Computed values

According to r2SCAN, an In atom (neighbours O at 2.07, 2.09, 2.12 and 2.26 Å; nearest metal Ga at 2.81 Å; 2.02 Å from the defect) at an O vacancy holding one H (charge 0; as H on metal; the missing O was bonded to 2 In, 1 Ga and 1 Zn; nearest metals Zn at 1.9 Å, Ga at 1.9 Å, In at 2.0 Å, In at 2.4 Å and Zn at 3.2 Å) in amorphous InGaZnO4 (cooled at 3 K/ps) (remark: not checked against measurements; a learned potential made the glass; it may ionize in a larger cell; this method's Ga and In couplings were 30 to 70% too small in two measured radicals; the isotropic part lacks core polarization; this form is never the stable one in HSE06) has a ¹¹⁵In Fermi contact hyperfine coupling of 1520 MHz, a ¹¹⁵In hyperfine coupling tensor principal component (smallest in magnitude) of 1455 MHz, an A_mid(¹¹⁵In) (hyperfine principal value of intermediate magnitude) of 1463 MHz and a principal hyperfine parameter A_ii of ¹¹⁵In (largest in magnitude) of 1641 MHz.
According to optB88-vdW//r2SCAN+rVV10, the reaction [C2H2N3]* + Ru(EtCp)2 → EtCp* + [C2H2N3]Ru(EtCp) (Ru(EtCp)2 = bis(ethylcyclopentadienyl)ruthenium) at a full inhibitor layer of 1,2,4-triazole (bound by triazole + OH* → C2H2N3* + H2O; 3.4 per nm²) on amorphous SiO2 with 4.1×10¹⁴ OH/cm² (cell footprint 1.45 nm²) (remark: not checked against measurements; one patch of a glass that a learned potential made; the slab has a lower form) has a net reaction energy with reactants and products at infinite separation of 2.11 eV.